TaW2S3Se3 [Cm], sheet, 1 layer by r²SCAN+D3(BJ) → DOS within ~0.2 eV of EF 0.319 states/eV per atom
SrAgAl2Si (strontium silver aluminum silicide) [Imm2, No. 44] by HSE06 → DOS within ~0.2 eV of EF 0.193 states/eV per atom
Ca-Mg-La-Ag compound CaMgLaAg [P4mm, No. 99], (110) face, 10.6 Å thick film by mBEEF → DOS within ~0.2 eV of EF 0.886 states/eV per atom
Ti4AlSnC2 [P-6m2] by PBEsol → DOS within ~0.2 eV of EF 0.353 states/eV per atom
Nb-Mn-Ru-Ir compound NbMnRuIr [F-43m, No. 216], (110) face, 8.7 Å thick film by PBEsol → DOS within ~0.2 eV of EF 0.755 states/eV per atom, near-EF spin polarization 23.94 %, largest single-site spin moment (m_max) 3.773 Bohr magnetons
Fe-Au-Zn compound FeAuZn [P4/nmm, No. 129], (110) face, 8.3 Å thick film by PBEsol → DOS within ~0.2 eV of EF 0.682 states/eV per atom, near-EF spin polarization -31.45 %, largest single-site spin moment (m_max) 2.389 Bohr magnetons
Ru-Ir compound RuIr4 [I4/m, No. 87], (110) face, 8.5 Å thick film by SCAN+rVV10 → DOS within ~0.2 eV of EF 1.132 states/eV per atom
PtSeTe [P3m1, No. 156], (11-20) face, 5.9 Å thick film by PBEsol → DOS within ~0.2 eV of EF 0.365 states/eV per atom